Simulation summary

When Zr2InCSb [R3m] is calculated with r2SCAN meta-GGA, the density is 7.14 g/cm³, the cohesive energy is 5.45 eV/atom and the states at Fermi level is 0.388 per eV per atom.
We ran r²SCAN+U on K3Li6BaMn2O8 [C2/c] and found that its energy of formation is -1.96 eV/atom.